Simulation summary

HSEsol predicts that NaMgSb in P63/mmc has a theoretical minimum direct energy gap of 0.46 eV, a crystallographic density Dx of 3.72 g/cm3 and an E_compound − E_competing phases of 107 meV atom⁻¹.
r2SCAN gives Y2Pt3Cu14 in R32 an E_form of -0.29 eV/atom.
r2SCAN predicts that CuCdO2 in Pmma has a cell volume per atom of 11.7 Å^3/atom.
r2SCAN+rVV10 gives Li2MnN2H2 in Ima2 a cell volume per atom of 8.7 Å^3/atom.
r2SCAN predicts that CaTa2O4 in Pmc21 has a cell volume per atom of 12.5 Å^3/atom.
PBEsol gives LaRu2AsP in P4/nmm a crystallographic density Dx of 8.40 g/cm3 and a N(EF) of 0.51 per eV per atom.
r2SCAN gives KLaPt2S6 in C2/m a cell volume per atom of 27.2 Å^3/atom.
r2SCAN+rVV10 predicts that Tl2PdBr4 in P4/mmm has a theoretical electronic band gap of 0.64 eV.
HSE06 gives BaTaNbO6 in P-6c2 a theoretical electronic band gap of 5.29 eV.
LDA gives Y2Rh3PtSi4 in Ibam (compare: mixture) a DFT-LDA atomic volume of 15.76 Å^3/atom and a LDA-calculated formation enthalpy ΔHf at 0 K of -1.176 eV/atom.
r2SCAN+rVV10 gives Cu3PtTe2I3 in P-3m1 a cell volume per atom of 26.5 Å^3/atom.
HSE06 gives KRa2Nb3O10 in Cmc21 a theoretical electronic band gap of 4.14 eV.
r2SCAN gives LiMgIrSb in F-43m a cell volume per atom of 16.1 Å^3/atom.
r2SCAN predicts that V2Ru4BeAs in P4/mmm has a modulus of elasticity in shear of 125 GPa and an elastic modulus of 323 GPa.
PBE gives dibarium silicide (Ba2Si) in Pnma a theoretical electronic band gap of 0.00 eV.
r2SCAN gives InGaTe2 in Cmc21 a crystallographic density Dx of 5.26 g/cm3, an E_compound − E_competing phases of 12 meV atom⁻¹ and a crystal binding energy relative to isolated atoms of 2.90 eV/atom.